Calculated properties

1. OH⁻-induced cleavage of the Sn-O bond in the Sn(CH3)2(OH)-OSn(OH)2CH3 cluster model of a tin-oxo resist, in aqueous solution, hydrolysis reaction, 3 additional explicit waters, etchant concentration 1 mol/L: ωB97M-V/C-PCM//B3LYP-D4 (remark: this method missed its lab check; no saddle was found, so a constrained structure stands in for it; includes the metal's uptake of water; the metal may hold too few waters; forms with a further bridge, which can be much lower, were left out) Gibbs energy of activation Δ‡G from separated reactants (tin–oxygen bond cleavage, T = 25 °C) -26.8 kJ mol⁻¹
2. (101) surface of α-cristobalite SiO2 with 4.9 Q³ silanols/nm², band of the bend of CH bonded to two C and Hf (mixed with the C-C stretch of CH bonded to two C and Hf; the highest in wavenumber of 5 such; 4 modes per cell) at the reacting site after the step O-Hf(C5H5)2Cl* + H2O → O-Hf(C5H5)2(OH)* + HCl (earlier: HfCp2Cl2 binds at O-H and loses Cl as HCl), cell area 1.6 nm²: rev-vdW-DF2 (remark: not checked against measurements; the product may have lower forms) IR intensity per cell with the field normal to the surface 2.4 km/mol
3. reaction Rh(C2H4)2(Cp)* → Rh(C2H4)2* + (Cp)* on Rh(111) precovered with 5.1 H per nm², surface cell area 1.57 nm²: harmonic transition-state theory on RPBE//rev-vdW-DF2 (remark: the path may rise further; only an estimate, as no saddle converged; may be too fast, as any rise to the separated fragments isn't counted; the reactant is unbound in this method, so this means little) log10 kf(200 °C) in s⁻¹ 2.9, log10 kf(300 °C) in s⁻¹ 4.6, log10 kf(400 °C) in s⁻¹ 5.8
4. one Au adatom on strained Mo(110) (εxx = εyy = +1.5%): GGA-PBEsol (remark: the same calculation in r2SCAN+rVV10 missed its lab check on metal adatoms) adsorption energy referenced to the isolated gas-phase atom (negative if bound) -4.098 eV
5. fully OH-capped 4H-SiC(0001) surface, one OH per topmost Si, ordered monolayer of the silanetriol C11H26O3Si (O-H* + R-Si(OH)3 → O-Si(OH)2R* + H2O, R = undecyl), coverage 3.49 molecules nm⁻², 2 per surface cell: rev-vdW-DF2 (remark: not checked against measurements; on the hexagonally stacked one of this polytype's two terraces; the silanes aren't cross-linked) SAM formation energy per molecule vs the unfunctionalized surface and gas-phase precursor (negative if exothermic) -1.28 eV, monolayer formation energy per unit area from the uncoated surface and the gas (negative if favourable) -4.5 eV/nm²
6. reaction TiCpCl3* + SiCl3* → TiCpCl2* + SiCl4* on Si/Ti-terminated Ti5Si3(0001): RPBE//rev-vdW-DF2 (remark: this method puts whole depositions too far uphill; the program warned about an electronic state; an adsorbate's ring lies on the surface, and has nearly left its metal) ΔE of reaction with adsorbates at infinite separation 0.42 eV
7. single W atom adsorbed on the H-passivated Si(100)-2×1 surface with one H per dimer atom: r2SCAN+rVV10 nearest-neighbor H distance at the saddle point of the minimum-barrier hop 1.69 Å, Δz from the clean surface's topmost atom, at the saddle point of the hop with the lowest activation energy -1.51 Å, QTAIM (Bader) charge at the saddle point of the lowest-barrier hop 0.56 e, abs(ms) of the adatom from Hirshfeld partitioning, saddle point of the lowest-barrier hop 1.16 Bohr magnetons
8. Cd substituting for Al at the Σ7 (321)[-111] symmetric tilt grain boundary in fcc Al, one Cd atom per 0.30 nm² of boundary, pulled along its normal at 0 K with the lateral lattice held, 52-site bicrystal 4.9 Å across at its narrowest with boundaries 14 Å apart: GGA-PBEsol (remark: not checked against measurements; usually a few % past an instability) theoretical tensile strength (peak normal stress) 8.0 GPa
9. Ta4N5 (tantalum nitride) (I4/m), migration of the O interstitial, slowest diffusion direction, parallel to the (001) plane: r2SCAN+rVV10 + harmonic transition-state theory on rescaled r2SCAN geometries and vibrations (remark: not checked against measurements; most of the impurity would be trapped at vacancies, so a measured diffusivity would be lower) log₁₀[D(100 °C)/(m² s⁻¹)] -41.3, log₁₀[D(400 °C)/(m² s⁻¹)] -25.6, log₁₀[D(800 °C)/(m² s⁻¹)] -18.4, activation energy for diffusion from the Arrhenius slope at 400 °C 2.60 eV, log10 D0 (D0 in m²/s, T = 400 °C) -6.2
10. C replacing Si near the SiO2/4H-SiC interfaces on both polar faces (model 3), 5.1 Å into the amorphous SiO2 from interface 1, the Si face, (0001), of 4H-SiC against SiO2, at a site bonded to 4 O, Fermi level at the VBM of 4H-SiC, against graphite and Si: HSE (remark: one site in one model; not checked against measurements) defect formation energy in charge state 0 7.37 eV, defect formation energy in charge state -1 10.81 eV
11. added W atom in a-SiCN:H (H content 21 at.%), q = +2, ensemble mean over amorphous models, lowest-energy site in each: r²SCAN (remark: the glass is a bond-switching model; the guest binds to a flaw of the glass in some cells) net Bader charge of W 1.96 e, net spin magnetization 0.0 Bohr magnetons
12. Pd diffusion along the (10-11)[1-210] symmetric tilt grain boundary in hcp Ru: RPBE (remark: the same calculation in r2SCAN missed its lab check) activation enthalpy of diffusion in the [1-210] direction, including any defect formation enthalpy 3.46 eV, activation enthalpy of diffusion in the [10-1-2] direction, including any defect formation enthalpy 4.04 eV, activation energy in the easiest direction minus the bulk value -1.16 eV, activation energy in the easiest direction minus the bulk value, plus the segregation energy -1.30 eV
13. Si3N4/Al0.25Ga0.75N (polar faces), Si atom (bonded to 3 N at 1.73 to 1.78 Å and 1 Si at 2.44 Å; 1.4 Å from the defect's centre; 4.8 Å into the amorphous Si3N4 from the interface at the N face (000-1) of Al0.25Ga0.75N) at an N vacancy (charge +1; 5.3 Å into the amorphous Si3N4 from the interface at the N face (000-1) of Al0.25Ga0.75N) in a stack: PBEsol ΔSCF on HSE06 geometries (remark: atoms' shifts narrowly missed their lab check; one small model of the interface; includes a wider rearrangement of the stack; the frozen core made Si's shifts 12% too large in test molecules) Si 2p chemical shift relative to the same atom in the absence of the defect -0.34 eV, initial-state term of ΔEB(Si 2p) relative to the same atom in the defect-free model 0.06 eV, core-hole screening contribution to the Si 2p shift with respect to the same atom in the absence of the defect -0.40 eV
14. tetragonal strontium titanium oxide, Au(Ti), charge 0, spin 1/2, about C1 symmetry, nucleus: Sr with 12 O at 2.62 to 2.97 Å, 3.38 Å from the atom with the most spin: r2SCAN on HSE06 geometries (remark: this charge is never the stable one; some of the distortion may be the host's own) nuclear quadrupole coupling constant of ⁸⁷Sr 9.56 MHz, Voronoi spin population of the atom -0.001 electrons
15. trinickel silicide (Ni3Si) (Pm-3m), Sc diffusing by the vacancy mechanism, starting from Sc_Ni + V_Ni, lowest-energy pair with Sc moved to the Si site: optB86b-vdW on r2SCAN geometries (remark: not checked against measurements; an upper bound; activation energies built on it missed their lab check) migration barrier in all three dimensions 1.24 eV, energy of the highest solute–vacancy exchange transition state above the lowest-energy solute–vacancy pair 0.06 eV
16. rock-salt lead monoselenide (Fm-3m), Ca(Pb), Δμi = 0 for all elements, relative to the elemental phases: HSE (remark: not checked against measurements) defect formation energy E^f for a mid-gap Fermi level -3.13 eV, preferred defect charge q with the electron chemical potential at mid-gap 0.00 e, E_f(q = 0, EF = E_VBM) -3.13 eV